DFT results

crystal & symmetry & case & functional & remark & result \\
\hline
initially clean w-ZnO(10$\bar{1}$0) with 8.9 nm⁻² O exchanged for S & - & 1.34 nm² cell & r2SCAN+rVV10 & a rebuilt layer, which a real surface needn't reach & VBM of the upper half of the slab vs. vacuum -6.31 eV; LUMO level of the upper half of the slab relative to vacuum -4.11 eV \\
hexagonal B2 Lu1 Ru3 & P6/mmm & - & r²SCAN & not checked against measurements; the lattice has imaginary phonons at 295 K in one or more functionals & total Fermi surface area, summed over both spins 27.4 Å⁻²; mean Fermi velocity v$_{F}$ 4.66 ×10⁵ m/s; N(E$_{F}$) 0.578 states/(eV atom) \\
wurtzite BeO doped with 41.7% Mg on the cation sites & - & stress-free, one quasi-random Be28Mg20O48 cell, single domain & r2SCAN+rVV10 & - & frozen-ion piezoelectric stress coefficient e33 -0.29 C/m²; e33 − e33^(0), with e33^(0) the clamped-ion term 2.30 C/m²; unrelaxed-ion elastic constant C33 369 GPa \\
bare β-Si$_{3}$N$_{4}$(0001) & - & reaction Hf(NEtMe)4 → Hf(NEtMe)3* + NEtMe* (dissociative adsorption), 1.50 nm² cell & r2SCAN+rVV10 & this method missed its lab check on barriers; other bonds change too & energy barrier of the reverse step 0.98 eV \\